{"formula": "OH-terminated α-cristobalite SiO2(101) with 4.9 single Si-OH groups per nm²", "case": "band of the antisymmetric deformation of CH3 bonded to Si (4 modes per cell) at the reacting site after the step O-H* + SiMe3(NC4H8) → O-SiMe2(NC4H8)* + CH4, cell covering 1.6 square nanometres", "xc": "rev-vdW-DF2", "remark": "not checked against measurements; the product may have lower forms", "IR band intensity per simulation cell (electric field along the surface normal) [km/mol]": 5.8}